Calculated properties

Calculations on gas-phase H2O activation by RuCl4 through oxidative addition to yield RuH(OH)Cl4 with ωB97X-V (remark: a structure keeps a stray imaginary mode; spin-contaminated; a species has a lower, rearranged form; the path may end in a higher isomer of the product) yield an O···H separation in the product after cleavage of this bond of 3.94 angstrom, a Mayer bond order of the broken O-H bond in the product of 0.03, a distance between the newly bonded Ru and O atoms in the product of 2.40 angstrom, a Mayer bond order of the new Ru-O bond in the product of 0.24, a distance between the newly bonded Ru and H atoms in the product of 1.55 angstrom and a Mayer bond order of the new Ru-H bond in the product of 0.89. Calculations on the gas-phase oxidative addition Rh(hfac)(CO) + CH3OH → RhH(CH3O)(hfac)(CO) (hfac: hexafluoroacetylacetonate) with ωB97X-D3(BJ) yield an O···H separation in the product after cleavage of this bond of 2.63 angstrom, a Mayer bond order of the broken O-H bond in the product of 0.03, a distance between the newly bonded Rh and O atoms in the product of 1.93 angstrom, a Mayer bond order of the new Rh-O bond in the product of 0.86, a distance between the newly bonded Rh and H atoms in the product of 1.50 angstrom and a Mayer bond order of the new Rh-H bond in the product of 0.96.